DFT results

Within r2SCAN with HSE06 band edges, a substitutional F impurity at the O site (F_O) in α-tellurium dioxide (P4_12_12) (in the growth limit that most favours this defect) is found to have a defect formation energy at the valence band maximum (q = +1) of -1.71 eV, a defect formation energy at the valence band maximum (q = 0) of 1.33 eV and a defect formation energy at the valence band maximum (q = -1) of 3.94 eV.
A substitutional Mg impurity at the Cu site (Mg_Cu) in Cu2HgGeTe2Se2 (C2) (in the growth limit that most favours this defect) was studied in r2SCAN+rVV10 with HSE06 band edges (remark: further charges may be stable), where its defect formation energy at the valence band maximum (q = +1) equals 0.44 eV and its defect formation energy at the valence band maximum (q = 0) equals 0.86 eV.
Interstitial Mg in Mg4TiN4 (P-1) (in the growth that favours it most) was studied in r2SCAN with HSE06 band edges (remark: further charges may be stable), where its defect formation energy at the valence band maximum (q = +2) equals -0.34 eV, its defect formation energy at the valence band maximum (q = +1) equals 1.57 eV and its defect formation energy at the valence band maximum (q = 0) equals 4.22 eV.
A Se-on-P antisite (Se_P) in AgIn2PSe2 (I-4m2) (in the growth limit that most favours this defect) was studied in r2SCAN+rVV10 with HSE06 band edges, where its defect formation energy at the valence band maximum (q = +1) equals -0.44 eV and its defect formation energy at the valence band maximum (q = 0) equals 0.41 eV.
A substitutional F impurity at the Se site (F_Se) in ordered ZnSe0.75S0.25 (R3m) (3a position (0, 0, 0.81), optimal growth conditions for forming this defect) was studied in r2SCAN with HSE06 band edges, where its defect formation energy at the valence band maximum (q = +1) equals -0.14 eV and its defect formation energy at the valence band maximum (q = -1) equals 3.67 eV.
Within r2SCAN with HSE06 band edges, a F-on-O antisite (F_O) in CaBiO(CO3)F (Pcca) (Wyckoff 4d, x = 0.25, y = 0, z = 0.0, most favourable chemical potentials for this defect) (remark: The perfect crystal gains by a distortion that a defect or a carrier set off in another calculation, so it is probably unstable at 0 K, and these numbers are for the undistorted form) is found to have a defect formation energy at the valence band maximum (q = +1) of -2.32 eV and a defect formation energy at the valence band maximum (q = -1) of 5.31 eV.
Ag vacancy in Ag2HgSnTe2S2 (C2) (in the growth that favours it most) was studied in r2SCAN+rVV10 with HSE06 band edges, where its defect formation energy at the valence band maximum (q = 0) equals 0.61 eV and its defect formation energy at the valence band maximum (q = -1) equals 0.73 eV.
A substitutional As impurity at the Te site (As_Te) in skutterudite Co2Ge3Te3 (Wyckoff site 18f, x = 0.05, y = 0.6, z = 0.6, optimal growth conditions for forming this defect) was studied in r2SCAN with HSE06 band edges (remark: further charges may be stable), where its defect formation energy at the valence band maximum (q = +1) equals 0.62 eV and its defect formation energy at the valence band maximum (q = -1) equals 0.74 eV.